DFT results

At the MS1 level, V_Zn^{0} (next to 1 Se and 3 Te) in Zn5SSe2Te2 (space group Cm) (30-atom supercell, elemental reference states) (remark: doubtful: it includes the strain energy of another functional's geometry) shows a defect formation energy of 2.52 eV.

According to r2SCAN+SOC, the Sc4TiIr5(110) surface (space group P4/mmm) (6.5 Å thick layer) (remark: doubtful: it includes the strain energy of another functional's geometry) has a surface energy of 2.07 J/m².

At the PET-OMat-S (machine-learned potential) level, Mo3Cr4 (space group I4/mmm) shows a formation energy of 0.09 eV atom⁻¹.

According to r2SCAN+SOC, the GaAl2As3(100) surface (space group Pmn21) (10.0 Å thick layer) (remark: doubtful: it includes the strain energy of another functional's geometry) has a surface energy of 0.82 J/m².

At the WC level, the (11-20) surface of Cd3STe2 (space group P3m1) (11.1 Å film) shows an electron affinity of 3.99 eV.

According to BEEF-vdW, the (11-20) surface of Mn4ZnGaC2 (space group P-6m2) (4.3 Å film) has a near-Fermi-level density of states (DOS, window half-width ≈ 0.2 eV) of 0.583 states/eV per atom, a spin polarization P close to the Fermi level of -18.43 % and a highest spin moment of any atom of 2.802 μB.

According to DFT-r2SCAN, the Hf5CN4(001) surface (space group I4/mmm) (11.3 Å thick layer) has a surface energy of 1.76 J/m².

At the SevenNet-l3i5+D3(BJ) (machine-learned potential) level, AlMgZnSbO6 (space group R3) shows a Hill shear modulus of 96.40 GPa, an aggregate Young's modulus Y (VRH) of 246.8 GPa, a second-order elastic constant C11 of 346.3 GPa, a second-order elastic constant C12 of 137.2 GPa, a second-order elastic constant C13 of 110.1 GPa and a second-order elastic constant C33 of 287.3 GPa.